DFT (r2SCAN) gives orthorhombic Ag3AsS4 (Pmn21, orthorhombic) a magnetic moment of 0.0 μ_B/atom. r2SCAN+rVV10 gives K2NiF4-type Sr2CoO4 (remark: the magnetic order is undecided) a magnetic moment of 0.3 μ_B/atom. rev-vdW-DF2 predicts that orthorhombic YTeI (Pmmn, orthorhombic) has a magnetic moment of 0.0 μ_B/atom. DFT (r2SCAN) predicts that rhombohedral KMnAsO4 (R-3, rhombohedral) has a magnetic moment of 0.0 μ_B/atom. DFT-PBE gives Cs5AuTe2 (R-3m) a magnetic moment of 0.0 μ_B/atom. r2SCAN+rVV10 gives orthorhombic K2NiP2 (Cmcm, orthorhombic) a magnetic moment of 0.0 μ_B/atom. r2SCAN+U predicts that trigonal NaV2F6 (P-31c, trigonal) has a magnetic moment of 0.6 μ_B/atom. DFT (r2SCAN) gives orthorhombic Ag2MnGaTe4 (P2221, orthorhombic) a magnetic moment of 0.5 μ_B/atom. DFT (r2SCAN) gives monoclinic ordered Ba0.5Sr0.5F2 (P21/m, monoclinic) a magnetic moment of 0.0 μ_B/atom. HSE06+D3 gives tetragonal Tl5Se2I (I4/mcm, tetragonal) a magnetic moment of 0.0 μ_B/atom. DFT (r2SCAN) predicts that hexagonal ZrPtBe (P-62m, hexagonal) has a magnetic moment of 0.0 μ_B/atom. DFT-PBE predicts that rhombohedral MnV2N3 (R-3m, rhombohedral) has a magnetic moment of 0.3 μ_B/atom. DFT (r2SCAN) gives NiZr3S6 (R-3) a magnetic moment of 0.0 μ_B/atom. r2SCAN+rVV10 gives tetragonal Na4SnS4 (P-421c, tetragonal) a magnetic moment of 0.0 μ_B/atom. DFT (r2SCAN) gives orthorhombic CsZrVF7 (Cmcm, orthorhombic) a magnetic moment of 0.0 μ_B/atom. r2SCAN+rVV10 gives tetragonal Co2(AsO4)F (I41/amd, tetragonal) a magnetic moment of 0.0 μ_B/atom. DFT-PBE predicts that hexagonal MnNiGe (P-62m, hexagonal) has a magnetic moment of 1.1 μ_B/atom. DFT (r2SCAN) predicts that BaSrCeSnO6 (F-43m) has a magnetic moment of 0.0 μ_B/atom. r2SCAN+rVV10 predicts that tetragonal NiMnI2 (P-4m2, tetragonal) has a magnetic moment of 0.0 μ_B/atom. DFT (r2SCAN) gives hexagonal ZrPdAl (P-62c, hexagonal) a magnetic moment of 0.0 μ_B/atom. r2SCAN+rVV10 gives cubic CaN2 (Pa-3, cubic) a magnetic moment of 0.0 μ_B/atom. DFT (r2SCAN) gives orthorhombic ZrTi2N (Cmmm, orthorhombic) a magnetic moment of 0.0 μ_B/atom. r2SCAN+rVV10 gives ZrTiSe4 (P2/m) a magnetic moment of 0.0 μ_B/atom. DFT-PBE gives cubic Fe3Co4Ge (Im-3m, cubic) a magnetic moment of 1.8 μ_B/atom.